With DFT (r2SCAN), we obtain for bismuth incorporated on the germanium sublattice (site 4 of 5) in SnGe₅ (P6₃mc) (substitution level 1/40) a lattice parameter along the a axis of 4.145 angstrom, a c of 20.41 angstrom, an average nearest-neighbor distance at the 4-coordinate dopant site of 2.738 angstrom and an atomic volume change ΔΩ/Ω_0 of 1.732 %.
Calculations on cadmium incorporated on the chromium sublattice in CrNa₃H₆ (R3̄) (substitution level 1/7) with hybrid DFT (HSE06) yield a computed largest E_g near the Fermi energy of 2.748 eV, a computed energy gap between occupied and unoccupied states of 0.000 eV, a total magnetic moment per cell of 17 μB and a maximum local spin moment of 2.358 μB.
Calculations on Sn₂BaO₃ (Imma) with DFT (r2SCAN) yield a directionally averaged hole effective mass (harmonic mean) of 0.381 mₑ.
With DFT (PBEsol), we obtain for PbInBa₂P (P2₁/m) (remark: without LO-TO splitting) a highest phonon wavenumber at q = 0 (without LO–TO splitting) of 312 cm^-1.